C10H9N3O4 (P-1); r2SCAN+rVV10; electron effective mass m*: 6.30 m0
C18H12N2S2 (C2); r2SCAN+rVV10; electron effective mass m*: 4.30 m0
NbI3 (C2/m); r2SCAN+rVV10; electron effective mass m*: 9.10 m0
CrTl3S3 (P2_1/m); r2SCAN+rVV10; electron effective mass m*: 0.31 m0
Rb2Co2RhS4 (Fmmm); DFT (r2SCAN); electron effective mass m*: 1.20 m0
AcK3Sb2O6 (P-3m1); DFT (r2SCAN); electron effective mass m*: 0.88 m0
CaKF3 (Pm-3m); DFT (r2SCAN); electron effective mass m*: 0.57 m0
TcNa3O5 (P3_121); DFT (r2SCAN); electron effective mass m*: 9.40 m0
Mo2AmCsO8 (Pccm); DFT (r2SCAN); electron effective mass m*: 8.70 m0
CrInCu2O4 (P-3m1); r2SCAN+U; electron effective mass m*: 0.56 m0
Cs2SiB4O9 (C2); DFT (r2SCAN); electron effective mass m*: 0.61 m0
FrYSe2 (R-3m); r2SCAN+rVV10; electron effective mass m*: 0.46 m0
TaLa2LiO6 (P2_1/c); DFT (r2SCAN); electron effective mass m*: 2.90 m0
TiCu3Cs2F12 (P2_1/c); DFT (r2SCAN); electron effective mass m*: 12.00 m0
Tl2Li2GeTe4 (Fmm2); r2SCAN+rVV10; electron effective mass m*: 0.39 m0
Li3La2PuSe6 (C2/m); r2SCAN+rVV10; electron effective mass m*: 13.00 m0
YBaBSe4 (P2_1/m); r2SCAN+rVV10; electron effective mass m*: 0.75 m0
PbBa3O4 (C2/m); DFT (r2SCAN); electron effective mass m*: 0.84 m0
V2O3F (Imma); r2SCAN+U; electron effective mass m*: 1.30 m0
C24H14N2 (P2_1); r2SCAN+rVV10; electron effective mass m*: 8.20 m0
GdRbO2 (R-3m); DFT (r2SCAN); electron effective mass m*: 0.65 m0
MnYKSe3 (Cmcm); r2SCAN+rVV10; electron effective mass m*: 3.10 m0
FrLa(SeO4)2 (P-3); DFT (r2SCAN); electron effective mass m*: 0.71 m0
LiY(CO3)2 (C2/c); DFT (r2SCAN); electron effective mass m*: 2.00 m0